DFT results

We ran HSE06 hybrid DFT on a pair made of Ti replacing Al and S replacing N in wurtzite aluminium nitride (charge 0, spin 1, about C3v symmetry, nucleus: Ti with 4 N at 2.04 to 2.42 Å and 1 S at 2.35 Å, part of the defect and with the most spin) (remark: transition-metal guests' couplings missed their lab check; much of the isotropic part may be the PAW potential's error; the orbital term is left out, and may be large) and found that its principal ⁴⁷Ti hyperfine value (smallest in size) is 18.1 MHz, its principal ⁴⁷Ti hyperfine value (middle in size) is 36.5 MHz, its principal ⁴⁷Ti hyperfine value (largest in size) is 36.5 MHz and its core-polarization part of the isotropic ⁴⁷Ti hyperfine coupling is 41.1 MHz.

When Ag replacing Ti in tetragonal strontium titanium oxide (#140) (charge -1, spin 1, about C1 symmetry, nucleus: Ti with 6 O at 1.88 to 2.05 Å, 3.93 Å from the atom with the most spin, mean of 2 alike) is calculated with HSE06 hybrid DFT (remark: hardly checked against measurements for such a metal; some of the distortion may be the host's own), the principal ⁴⁷Ti hyperfine value (smallest in size) is -3.69 MHz, the principal ⁴⁷Ti hyperfine value (middle in size) is -3.71 MHz, the principal ⁴⁷Ti hyperfine value (largest in size) is -6.94 MHz and the core-polarization part of the isotropic ⁴⁷Ti hyperfine coupling is 0.49 MHz.

We ran HSE06 hybrid DFT on a pair made of Ti replacing Si and a Si-on-C antisite defect in 4H-carborundum (4H polytype, charge -1, spin 1/2, on the quasi-cubic site of C and the quasi-cubic site of Si, about Cs symmetry, nucleus: Ti with 4 C at 1.98 to 2.36 Å and 3 Si at 2.35 to 2.64 Å, part of the defect and with the most spin) (remark: transition-metal guests' couplings missed their lab check; much of the isotropic part may be the PAW potential's error; the orbital term is left out, and may be large) and found that its principal ⁴⁷Ti hyperfine value (smallest in size) is 12.1 MHz, its principal ⁴⁷Ti hyperfine value (middle in size) is 12.4 MHz, its principal ⁴⁷Ti hyperfine value (largest in size) is 41.6 MHz and its core-polarization part of the isotropic ⁴⁷Ti hyperfine coupling is 35.5 MHz.

We ran HSE06 hybrid DFT on Mn replacing Ti in rutile (titanium(IV) oxide) (charge +1, spin 2, about C1 symmetry, nucleus: Ti with 6 O at 1.81 to 2.19 Å, 3.82 Å from the atom with the most spin, mean of 2 alike) (remark: hardly checked against measurements for such a metal; a lower, rearranged state exists) and found that its principal ⁴⁷Ti hyperfine value (smallest in size) is 0.55 MHz, its principal ⁴⁷Ti hyperfine value (middle in size) is 0.58 MHz, its principal ⁴⁷Ti hyperfine value (largest in size) is 0.66 MHz and its core-polarization part of the isotropic ⁴⁷Ti hyperfine coupling is -0.17 MHz.